Calculated properties

Task: estimate the optB88-vdW result for TaAs (space group P-6m2) (+1.5% biaxial strain in the (0001) plane).
Answer: lowest zone-center optical phonon frequency (negative if imaginary) 228.5 cm⁻¹

Task: estimate the PET-OMat-S (machine-learned potential) result for GeMg$_2$Se$_3$ (space group P$\bar{3}$m1, trigonal).
Answer: lowest zone-center optical phonon frequency (negative if imaginary) 54.36 cm⁻¹

Task: estimate the r2SCAN meta-GGA result for In$_2$CH$_2$ (space group I$\bar{4}$m2, tetragonal).
Answer: lowest zone-center optical phonon frequency (negative if imaginary) -217.2 cm⁻¹

Task: estimate the PET-OMat-S (machine-learned potential) result for Hf$_2$GeNbO$_8$ (space group Pmm2, orthorhombic).
Answer: lowest zone-center optical phonon frequency (negative if imaginary) -96.40 cm⁻¹

Task: estimate the PET-OMat-S (machine-learned potential) result for SnTiReTe6 (space group Cm).
Answer: lowest zone-center optical phonon frequency (negative if imaginary) 40.53 cm⁻¹

Q: What does DFT-LDA give for LiHgP (space group F$\bar{4}$3m, cubic)?
A: The lowest zone-center optical phonon frequency (negative if imaginary) is 168.7 cm⁻¹.

Task: estimate the SevenNet-l3i5 (machine-learned potential) result for MoHfCN (space group P4/mmm).
Answer: lowest zone-center optical phonon frequency (negative if imaginary) -166.5 cm⁻¹

Q: What does PET-OMat-S (machine-learned potential) give for spinel CdCr2S4 (space group Fd-3m) (+0.5% biaxial strain in the (001) plane)?
A: The lowest zone-center optical phonon frequency (negative if imaginary) is 87.22 cm⁻¹.

Q: What does PET-OMAD-S (machine-learned potential) give for Mo$_6$GaP (space group Pm$\bar{3}$, cubic)?
A: The lowest zone-center optical phonon frequency (negative if imaginary) is 139.4 cm⁻¹.

Task: estimate the WC result for MgSnN$_2$ (space group P3m1, trigonal) (-2% biaxial strain in the (0001) plane).
Answer: lowest zone-center optical phonon frequency (negative if imaginary) 112.3 cm⁻¹

Task: estimate the RPBE result for Sn2STe (space group P4/mmm).
Answer: lowest zone-center optical phonon frequency (negative if imaginary) -125.7 cm⁻¹

Task: estimate the PET-OMat-S (machine-learned potential) result for Pb$_4$SSe$_3$ (space group P4/mmm, tetragonal).
Answer: lowest zone-center optical phonon frequency (negative if imaginary) -42.21 cm⁻¹